{"compound": "rhombohedral LiThNSe", "space_group": "R-3m, #166", "system": "+2.25% shear deformation between [11-20] and [1-100]", "method": "DFT-PBEsol", "strain energy Es [meV per atom]": 1.267, "shear stress τ [GPa]": 0.971}
{"compound": "trigonal MgZn3O4", "space_group": "P3m1, #156", "system": "+0.75% [0001] uniaxial strain", "method": "DFT (r2SCAN)", "strain energy Es [meV per atom]": 0.268, "uniaxial normal stress (compression negative) [GPa]": 0.974}
{"compound": "tetragonal scheelite bismuth vanadate", "space_group": "I4_1/a, #88", "system": "-2% (001) biaxial strain", "method": "r2SCAN+D3(BJ)-ATM", "strain energy Es [meV per atom]": 7.787, "direction-averaged in-plane stress σip (positive for tension) [GPa]": -5.043}
{"compound": "half-Heusler TiPtGe", "system": "[110] axis strained by +1.5%, remaining dimensions unchanged", "method": "PET-OMAD-S (machine-learned potential)", "strain energy Es [meV per atom]": 2.989, "uniaxial normal stress (compression negative) [GPa]": 3.659}
{"compound": "MgCd3O4", "space_group": "P-43m", "system": "+1.5% uniaxial strain along [110]", "method": "DFT (LDA)", "strain energy Es [meV per atom]": 0.593, "uniaxial normal stress (compression negative) [GPa]": 0.893}
{"compound": "trigonal In2PAs", "space_group": "P3m1, #156", "system": "+2.4% (0001) biaxial strain", "method": "GFN1-xTB (tight binding)", "strain energy Es [meV per atom]": 9.915, "direction-averaged in-plane stress σip (positive for tension) [GPa]": 2.398}
{"compound": "Sr2TaNbO7", "space_group": "Cm", "system": "-4.5% biaxial strain in the (001) plane, other dimensions held", "method": "DFT (r2SCAN)", "strain energy Es [meV per atom]": 49.77, "direction-averaged in-plane stress σip (positive for tension) [GPa]": -11.16}
{"compound": "tetragonal zirconium germanate", "space_group": "I4_1/amd, #141", "system": "+1% (001) biaxial strain", "method": "rigid-ion Morse (force field)", "strain energy Es [meV per atom]": 3.606, "direction-averaged in-plane stress σip (positive for tension) [GPa]": 4.817}
{"compound": "tetragonal MgCd2HgSe4", "space_group": "I-42m, #121", "system": "biaxially strained by +2.4% in the (001) plane, cell otherwise fixed", "method": "DFT-PBEsol", "strain energy Es [meV per atom]": 9.999, "direction-averaged in-plane stress σip (positive for tension) [GPa]": 2.285}
{"compound": "hexagonal VFeSb", "space_group": "P6_3/mmc, #194", "system": "+1.5% [1-100] uniaxial strain", "method": "DFT (r2SCAN)", "remark": "doubtful: the cells may differ in a second way, such as a distortion that only some of them made, so their differences needn't come from the stated change", "strain energy Es [meV per atom]": -24.31, "uniaxial normal stress (compression negative) [GPa]": -2.118}
{"compound": "hexagonal MgSn5", "space_group": "P-62m, #189", "system": "[0001] axis strained by +2.25%, remaining dimensions unchanged", "method": "optB88-vdW", "remark": "doubtful", "strain energy Es [meV per atom]": 2.747}
{"compound": "Bi4SeTe5", "space_group": "R-3m", "system": "+1.6% uniaxial strain along [1-100]", "method": "DFT (LDA)", "strain energy Es [meV per atom]": 1.390, "uniaxial normal stress (compression negative) [GPa]": 0.876}
{"compound": "tetragonal MgCdSi2As4", "space_group": "I-4, #82", "system": "+1.2% [110] uniaxial strain", "method": "DFT (r2SCAN)", "strain energy Es [meV per atom]": 0.852, "uniaxial normal stress (compression negative) [GPa]": 0.955}
{"compound": "zinc blende magnesium selenide", "space_group": "F-43m, #216", "system": "-1.5% (110) biaxial strain", "method": "SCAN", "strain energy Es [meV per atom]": 3.242, "direction-averaged in-plane stress σip (positive for tension) [GPa]": -1.249}
{"compound": "tetragonal MgCdTe2", "space_group": "P-4m2, #115", "system": "biaxially strained by +2.4% in the (001) plane, cell otherwise fixed", "method": "LAK", "strain energy Es [meV per atom]": 9.682, "direction-averaged in-plane stress σip (positive for tension) [GPa]": 1.747}
{"compound": "rhombohedral CdGaSbSe", "space_group": "R3m, #160", "system": "-1% (0001) biaxial strain", "method": "DFT-PBEsol", "strain energy Es [meV per atom]": 2.504, "direction-averaged in-plane stress σip (positive for tension) [GPa]": -1.070}
{"compound": "tetragonal Fr2NaGaCl5F", "space_group": "I4mm, #107", "system": "+1.8% shear deformation between [110] and [001]", "method": "PET-MAD-S 1.6 (machine-learned potential)", "strain energy Es [meV per atom]": 0.323, "shear stress τ [GPa]": 0.276}
{"compound": "L12 TiPd3", "space_group": "Pm-3m, #221", "system": "+0.75% (111) biaxial strain", "method": "SevenNet-l3i5 (machine-learned potential)", "strain energy Es [meV per atom]": 1.378, "direction-averaged in-plane stress σip (positive for tension) [GPa]": 1.902}
{"compound": "Mg2Si", "space_group": "Fm-3m", "system": "-1.2% uniaxial strain along [001]", "method": "DFT-PBEsol", "strain energy Es [meV per atom]": 1.077, "uniaxial normal stress (compression negative) [GPa]": -1.357}
{"compound": "hexagonal dinickel germanide", "space_group": "P6_3/mmc, #194", "system": "biaxially strained by +2% in the (0001) plane, cell otherwise fixed", "method": "PET-OMat-S (machine-learned potential)", "strain energy Es [meV per atom]": 12.88, "direction-averaged in-plane stress σip (positive for tension) [GPa]": 8.275}
{"compound": "trigonal Mn2NiPt9", "space_group": "P-3m1, #164", "system": "+1.6% (0001) biaxial strain", "method": "hybrid DFT (HSE06)", "remark": "doubtful", "strain energy Es [meV per atom]": 8.280, "direction-averaged in-plane stress σip (positive for tension) [GPa]": 5.421}
{"compound": "La3YS6", "space_group": "P3m1", "system": "-1.5% biaxial strain in the (11-20) plane", "method": "GAM", "strain energy Es [meV per atom]": 2.768, "direction-averaged in-plane stress σip (positive for tension) [GPa]": -0.895}
{"compound": "trigonal CsRbTeF6", "space_group": "P3, #143", "system": "-1% (0001) biaxial strain", "method": "vdW-DF3-opt1", "remark": "doubtful: it relaxed to a cell whose proportions differ from the given one's by over 8%", "strain energy Es [meV per atom]": 0.222, "direction-averaged in-plane stress σip (positive for tension) [GPa]": -0.271}
{"compound": "orthorhombic Sn2GeSi", "space_group": "Pmm2, #25", "system": "-1.5% [010] uniaxial strain", "method": "GFN1-xTB (tight binding)", "strain energy Es [meV per atom]": 1.196, "uniaxial normal stress (compression negative) [GPa]": -0.948}